Simulation summary

According to transition-state theory on rev-vdW-DF2//r2SCAN+rVV10 (no better than guessing on published processes), the initial uptake of tetrakis(dimethylamido)hafnium after the inhibitor C6H6 (100 Pa; a full layer wherever it stays) on bare Ru(0001) versus amorphous HfO2 with 6.7 OH per nm² (precursor at 10 Pa) (remark: this method missed its lab check on sticking probabilities; first steps on ideal surfaces, not a film's selectivity; one patch of a glass that a learned potential made; this approach missed its lab check on selectivity; uptake on Ru(0001) is rough) has a log10 of the uptake rate on Ru(0001) over that on HfO2 (150 °C) of -22.1.